[r²SCAN+rVV10] Si0.5Ge0.5(100) slab with one Si-bound OH and one Ge-bound H per dimer, alternating between the two sides of the row, surface Si atom (bonded to 3 Ge, and to F of the adsorbate; 2.7 Å below the adsorbate-free surface's top heavy atom) beside reacted ClF3 (split into Cl (on Si) and 3 × F (on Si)), coverage 0.82 per nm² (remark: one random arrangement of the alloy; other products may be lower): shortest Si-Ge bond distance = 2.37 Å, largest bonded Si–Ge distance = 2.44 Å, interatomic distance of the Si-F bond (substrate to adsorbate) = 1.61 Å